## TiRh₃ (Pm3̄m), substitutional zirconium impurity at the titanium site, dopant: Zr, 25%
DFT-HSE06 results
electronic DOS in a window of about ±0.4 eV centered on the Fermi energy: 0.579 states/eV per atom

## C14 HfMn2 (P63/mmc), Zr substituting for Hf, 1 in 12
DFT-r2SCAN results
remark: doubtful
electronic DOS in a window of about ±0.4 eV centered on the Fermi energy: 0.846 states/eV per atom
spin polarization P close to the Fermi level: -4.20 %
net magnetic moment of the simulation cell (spin only): 30.04 Bohr magnetons
largest atomic spin magnetic moment: 3.372 Bohr magnetons

## SrMgPdAg (R3m)
DFT (LDA) results
electronic DOS in a window of about ±0.4 eV centered on the Fermi energy: 0.387 states/eV per atom

## β-ZrSi, substitutional cadmium impurity at the zirconium site, dopant: Cd, 12.5%
vdW-DF2 results
electronic DOS in a window of about ±0.4 eV centered on the Fermi energy: 0.464 states/eV per atom

## YbAg₂Si₂ (I4/mmm), substitutional lead impurity at the silver site, 1 of 10 replaced
DFT-PBEsol results
remark: doubtful: the average over energy may be far from the value at the Fermi level itself, and can even change the other way
electronic DOS in a window of about ±0.4 eV centered on the Fermi energy: 2.233 states/eV per atom

## SrIrNiZn (R3m), neutral strontium vacancy, 32-atom supercell
DFT-r2SCAN results
electronic DOS in a window of about ±0.4 eV centered on the Fermi energy: 0.651 states/eV per atom

## MgCrPd₆ (Pmmm)
DFT-PBEsol results
electronic DOS in a window of about ±0.4 eV centered on the Fermi energy: 0.984 states/eV per atom
largest atomic spin magnetic moment: 2.807 Bohr magnetons

## PtTiNb₂S₈ (P3m1), substitutional tungsten impurity at the niobium site (site 2 of 2), 1 of 8 replaced
r2SCAN+D3(BJ) results
electronic DOS in a window of about ±0.4 eV centered on the Fermi energy: 0.347 states/eV per atom

## Ta2WMn (Fm-3m), Cr substituting for W, 25% Cr
DFT-PBEsol results
electronic DOS in a window of about ±0.4 eV centered on the Fermi energy: 0.681 states/eV per atom

## Hf₂AlGe₄ (P4̄m2), substitutional tungsten impurity at the hafnium site, 1 of 8 replaced
DFT-HSE06 results
electronic DOS in a window of about ±0.4 eV centered on the Fermi energy: 0.229 states/eV per atom

## Cs₂MoBr₆ (Fm3̄m), substitutional sulfur impurity at the bromine site, 1 of 24 replaced
DFT-r2SCAN results
remark: doubtful: the cells may differ in a second way, such as a distortion that only some of them made, so their differences needn't come from the stated change
electronic DOS in a window of about ±0.4 eV centered on the Fermi energy: 0.249 states/eV per atom

## LaScIn (P4/nmm), Sn substituting for In, 1 in 8
DFT (LDA) results
electronic DOS in a window of about ±0.4 eV centered on the Fermi energy: 1.358 states/eV per atom

## Ba6PdAg5 (C2/m), neutral Pd interstitial, 36-atom cell
r2SCAN+D3(BJ)-ATM results
electronic DOS in a window of about ±0.4 eV centered on the Fermi energy: 0.690 states/eV per atom

## 1T-SiTe₂ (P3̄m1), substitutional antimony impurity at the tellurium site, 1 of 36 replaced
mBEEF results
remark: doubtful
electronic DOS in a window of about ±0.4 eV centered on the Fermi energy: 0.343 states/eV per atom

## Mn₃Cu₃Se₈ (R3̄m), neutral copper vacancy (4-fold site), 28-atom supercell
DFT-PBEsol results
electronic DOS in a window of about ±0.4 eV centered on the Fermi energy: 0.554 states/eV per atom
spin polarization P close to the Fermi level: -7.61 %
net magnetic moment of the simulation cell (spin only): 15.24 Bohr magnetons
largest atomic spin magnetic moment: 2.682 Bohr magnetons

## KNi₂Te₂ (Fmmm)
DFT-PBEsol results
electronic DOS in a window of about ±0.4 eV centered on the Fermi energy: 0.973 states/eV per atom